Simulation summary

ReS3TaTe (P3m1, #156) was studied in LDA (VWN), where its density of states N(E) averaged over approximately EF ± 0.2 eV equals 0.960 states/eV per atom. Li4VH4 (I4/m) was studied in PBEsol (remark: not the ground state), where its density of states N(E) averaged over approximately EF ± 0.2 eV equals 0.057 states/eV per atom, its spin polarization near the Fermi level equals -99.37 % and its highest spin moment of any atom equals 2.334 Bohr magnetons. CSi3 (P3m1) was studied in LAK, where its density of states N(E) averaged over approximately EF ± 0.2 eV equals 0.149 states/eV per atom. Within PBEsol, AgSn3 (Cmmm, #65) is found to have a density of states N(E) averaged over approximately EF ± 0.2 eV of 0.411 states/eV per atom and a mean carrier speed at the Fermi energy of 9.278 10⁵ m/s. VPtNi (C2/c) (-1.2% biaxial strain in the (001) plane) was studied in PBE, where its density of states N(E) averaged over approximately EF ± 0.2 eV equals 0.767 states/eV per atom. Within LDA, Si3Sn (P3m1, #156) (in the unit cell of GeSi3) is found to have a density of states N(E) averaged over approximately EF ± 0.2 eV of 0.118 states/eV per atom. PPbSr (P-6m2, #187) was studied in PBEsol+D3(BJ), where its density of states N(E) averaged over approximately EF ± 0.2 eV equals 0.336 states/eV per atom and its mean carrier speed at the Fermi energy equals 6.559 10⁵ m/s. ZrVC2 (R-3m) was studied in r2SCAN, where its density of states N(E) averaged over approximately EF ± 0.2 eV equals 0.440 states/eV per atom and its mean carrier speed at the Fermi energy equals 4.112 10⁵ m/s.